{"compound": "Li4AgCrCl8", "space_group": "Cmmm, no. 65", "method": "r2SCAN+U", "density [g/cc]": 2.82, "energy relative to competing phases [meV/atom]": 15}
{"compound": "Tl5Tm2Bi3Te10", "space_group": "C2/m", "method": "DD-RSH-CAM", "remark": "4f levels left out", "computed band gap Eg [eV]": 1.2}